Calculated properties

thermal ALD of W on W(110) from WH2Cp2, then chd, doses: 10 Pa for 2 s then 100 Pa for 10 s, with 5 s purges, chd: 1,3-cyclohexadiene by a mean-field microkinetic model on rev-vdW-DF2 (worse than guessing on published processes) (remark: this model missed its lab check; the precursor already loosens a ligand as it lands; the model has no sink for the precursor's carbon, so any that stays limits growth; no growth of W, with solid WC favoured; that may be false, as this functional puts deposition too far uphill) -> net per-cycle W growth at 100 °C 0.00 atoms/nm²
CaMgSi2O6 in the amorphous state, reaction Mg-O + NH3 → Mg-NH2 + H-O of one molecule with one Mg-O bond, one representative 1.99 Å Mg–O bond, attacked Mg bonded to 5 O, leaving O bonded to 1 Si, 1 Mg and 1 Ca at 101° and 114° to the bond by PBE0-D3(BJ) on r2SCAN+rVV10 geometries (remark: a learned potential made the glass) -> computed Eg(Γ) before the molecule arrives 6.39 eV, computed band gap Eg of the simulation cell (Γ point, pre-reactive complex) 6.33 eV
overall deposition reaction Rh(CH2CHCH2)(CO)2(g) + 21/4 O2(g) → Rh(s) + 5 CO2(g) + 5/2 H2O(g) by ωB97M(2) with measured sublimation enthalpies (remark: the same calculation in ωB97M-V missed its lab check) -> reaction enthalpy at 298 K -23.99 eV
C2H2* splitting into 2 CH* on Si-terminated Mo3Si(110) precovered with 17.7 Si per nm², lateral cell area: 1.35 nm² by optB88-vdW//rev-vdW-DF2 (remark: not checked against measurements; the surface itself rearranges; an adsorbed state may be short-lived; the search may have missed a lower arrangement of the layer) -> reaction energy at infinite separation of the adsorbed species -0.21 eV
amorphous indium gallium oxide with an atomic In:Ga ratio of 1:5, O atom (neighbours Ga at 1.86 Å (which has 5 O), Ga at 1.89 Å (5 O), Ga at 1.91 Å (4 O)), quenched structure 6, no defects by r2SCAN ΔSCF (remark: not checked against measurements; a learned potential made the glass) -> O 1s core-level shift (CLS) from the mean O binding energy in the pristine film 0.46 eV
antipolar orthorhombic (Pbca) Hf0.5Zr0.5O2 doped with 6.25 cat.% Tm, charge-compensated by oxygen vacancies on 1.56% of the O sites, stress-free, Hf15Zr15Tm2O63 SQS supercell, one configuration by r2SCAN+rVV10 (remark: not checked against measurements) -> minimum pseudocubic lattice parameter 5.026 Å, bpc (apc ≤ bpc ≤ cpc) 5.091 Å, longest pseudocubic axis 5.250 Å
Ga2O3 in the amorphous state, nearest metal to an H on metal at an O vacancy holding two H (charge +2) by r2SCAN ΔSCF (remark: not checked against measurements; a learned potential made the glass) -> Ga 2p ΔBE spread (1σ over the 8 selected sites that are Ga) 0.34 eV
YAG (yttrium aluminium garnet) in Ia-3d, cubic, yttrium-site phosphorus (P_Y) by DD-RSH-CAM -> shortest P–O bond length, q = -2 1.77 Å, off-center distance of the P dopant, charge state -2 1.03 Å
the aqueous cleavage of the Si-N bond of SiF3-NHSi(OH)3 (a cluster model of silicon nitride) by H3PO4, 3 further explicit waters, etchant at 1 mol/L, associative path by ωB97M-V/C-PCM//B3LYP-D4 (remark: this method missed its lab check; another path, with a much lower barrier, may be taken instead; ωB97M-V's Si-N barriers are far below those from measured etch rates) -> Gibbs free energy barrier at 25 °C (largest rise from the reactants or any preceding minimum) 41.3 kJ mol⁻¹, log10 of the reaction rate per bond in 1/s from the Eyring equation at 25 °C with 1 M etchant 5.6
bare Ta(110), ordered monolayer of the phosphonic acid C6H7O3P (R-PO(OH)2 → RPO3H* + ½ H2, R = phenyl) by optB88-vdW on rev-vdW-DF2 geometries (remark: not checked against measurements; a small difference, which magnifies errors; at one density or more, a ring has leant over, and binds through its carbons; at one density or more, a proton has passed between the heads, so the equation gives their average form) -> grafting energy per additional molecule between grafting densities of 3.72 and 4.35 nm⁻² (negative = favourable) -1.0 eV
bare wurtzite ZnO(10-10), Cl atom (in Cl2Ti; bonded to Ti, and to 2 Zn of the surface) of the adsorbed product of the step TiCl3* → TiCl2* + Cl* (earlier: TiCl4 dissociates at its bond to Cl), coverage 0.75 per nm² by r2SCAN on r2SCAN+rVV10 geometries (remark: the product may have lower forms) -> Bader charge on Cl in the ground state -0.62 e, final-state partial charge on Cl from Bader analysis, including the charge of the core hole 0.05 e, core-hole-induced increase in the adsorbate's Bader electron count (overestimates CT) 0.31
amorphous indium gallium oxide with an atomic In:Ga ratio of 1:1, In atom (neighbours O at 2.18, 2.19, 2.22, 2.23 and 2.37 Å; H at 1.76 Å; nearest metal Ga at 3.11 Å; 1.76 Å from the defect) at interstitial H (charge -1; as H on metal; nearest metals In at 1.8 Å, Ga at 2.9 Å, Ga at 3.0 Å, Ga at 3.2 Å and Ga at 3.3 Å) by r2SCAN (remark: not checked against measurements; a learned potential made the glass; usually not the lowest form at this charge; without the cell's charged background, about 0.2 eV higher per unit of positive charge; with the core hole its sign may differ) -> initial-state chemical shift of the In 1s binding energy from its mean in the defect-free film -0.51 eV, initial-state ΔBE(In 1s) vs. the same atom without the defect -0.74 eV
monoclinic HfO2 in P21/c, S on O's site next to W on Hf's site, charge +1, spin 1/2, on the O site with 4 Hf at a mean 2.20 Å, about C1 symmetry, nucleus: W with 6 O at 1.86 to 2.37 Å and 1 S at 2.27 Å, part of the defect and with the most spin by HSE06 (remark: transition-metal guests' couplings missed their lab check; the orbital term is left out, and may be large; the isotropic part lacks core polarization; in a test radical the isotropic part was over 25% off the all-electron value) -> anisotropic ¹⁸³W hyperfine coupling constant b (A∥ = a + 2b) 33.9 MHz
lattice diffusion of Cl in Cu by r2SCAN+rVV10 (remark: the same calculation in r2SCAN missed its lab check) -> energy barrier for migration of the pair formed by Cl on a Cu site and a Cu vacancy 1.18 eV
Si2H6* → 2 SiH3* on Si-terminated tetragonal MoSi2(112) with 19.4 Mo/nm² preadsorbed, lateral cell area: 1.24 nm² by RPBE//rev-vdW-DF2 (remark: not checked against measurements; the surface itself rearranges; the layer rearranges into a lower form than its reference; an adsorbed state may be short-lived; it may split as it lands) -> reaction energy at infinite separation of the adsorbed species -1.26 eV
4H-carborundum in P63mc, hexagonal, silicon-site magnesium (Mg_Si), 4H polytype, charge 0, C3v symmetry, local vibrational mode: the highest of 3, mostly of atoms other than the defect's Mg, in a phonon gap by r2SCAN (remark: its lab check passed, but had no case like this) -> ²⁴Mg → ²⁶Mg isotope shift of the harmonic frequency (defect Mg atom substituted) -1.5 1/cm, change in harmonic vibrational frequency when carbon-13 replaces one carbon-12 atom 2.06 Å from the defect's magnesium -17.1 1/cm
added La atom in a-Y2Si2O7, averaged over cells with only the lowest-energy site of each counted by DD-PBE0 on r2SCAN geometries (remark: not checked against measurements; a learned potential made the glass) -> transition level (1+/3+) above Ev 4.98 eV
baddeleyite (zirconium(IV) oxide), oxygen-site nitrogen (N_O), O sublattice position coordinated by 3 Zr atoms, mean separation 2.09 Å, total spin magnetization 1 μB (charge state +4), 0 μB (charge state +3), metastable state of the +3 defect by HISS (remark: it has rearranged away from the named sites; one charge is never the lowest (negative U); such values missed their lab check) -> vertical emission energy for radiative capture of an electron by the defect in charge state +4 1.84 eV, vertical photoionization energy for electron emission from charge state +3 5.63 eV
O dangling bond (backed by one Si) with added F near the interface of SiO2 on Si(001) (model 3), at a depth of 5.4 Å in amorphous SiO2 from interface 1 by r2SCAN (remark: one site in one model; the site was built around H, so may be tight; a lower structure may be missing; the passivant doesn't stay bonded at the defect; the defect moves or rebonds away from this site; not checked against measurements) -> F passivation (binding) energy vs. interstitial F at 5.2 Å depth in amorphous SiO2, EF − EV = 0 in Si, positive if bound -0.38 eV, F dissociation energy to an interstitial site 5.2 Å into a-SiO2, EF at the silicon midgap (positive if bound) -0.76 eV, binding energy of F referenced to interstitial F (5.2 Å into the amorphous SiO2), Fermi energy at the CBM of Si, positive = bound -1.14 eV
H2O2* → 2 OH* on N(CH3)2-precovered Mo(110) (4.5 N(CH3)2/nm²), lateral cell area: 1.12 nm² by optB88-vdW//rev-vdW-DF2 (remark: the same calculation in rev-vdW-DF2 missed its lab check on clean surfaces' barriers; the layer rearranges into a higher form than its reference, and a lower one may exist; only an estimate, as no saddle converged; the top lies below the separated reactants or products) -> activation barrier relative to the adsorbed reactant -0.11 eV, reverse barrier height, Eb,rev, from products at infinite separation on the surface 5.05 eV
tetragonal CNTi2 in I41/amd, tetragonal, interstitial chromium atom (Cr_i), ordered phase of the alloy by RPBE on r2SCAN geometries (remark: not checked against measurements) -> solution energy of Cr relative to bulk Cr 6.76 eV
reaction Ru(Me-amd)2(CO)2* + O* → Ru(Me-amd)(CO)2* + CH3NC(CH3)(O)NCH3* on Ru(0001), Me-amd: N,N'-dimethylacetamidinate by rev-vdW-DF2 (remark: the saddle is only one stage's, and another may be higher; the barrier may be far too high, as the path may not begin at the reactant's lowest pose; DFT didn't follow the whole path) -> length of the breaking Ru-N bond in the transition state 2.87 Å, d(C–O) at the transition state for the incipient bond 1.38 Å, magnitude of the TS imaginary frequency with the slab atoms held fixed 81 1/cm, net QTAIM charge on the adsorbate in the transition state -1.50 e, ΔZPE‡ (forward) -0.06 eV
aqueous conversion of [Cr(C2H7NO)(C2H8NO)(OH)(H2O)2]³⁺ (octahedral, quartet, ligand bound by 2 alcohol OH and 1 amine N, protonated at amine N and coordinated alcohol O ×2) to [Cr(C2H7NO)(C2H8NO)(OH)(H2O)3]³⁺ (octahedral, quartet, ligand bound by 1 alcohol OH and 1 amine N, protonated at alcohol O, amine N and coordinated alcohol O), balanced by liquid water; ligand, in any protonation state: ethanolamine by ωB97M-V/SMD//B3LYP-D4 with no outer waters (remark: not checked against measurements) -> standard Gibbs free energy change at 25 °C 11.4 kJ mol⁻¹
Si4O5N2 in the amorphous state, reaction Si-N + HCl → Si-Cl + H-N of one molecule with one Si-N bond, min. found across such bonds by r2SCAN on r2SCAN+rVV10 geometries (remark: barely checked against measurements; a learned potential made the glass; probably about 0.2 eV too low, to judge by coupled cluster on molecules; the attacked bond doesn't fully break) -> transition state energy ETS (referenced to the free gas and pristine glass) -0.10 eV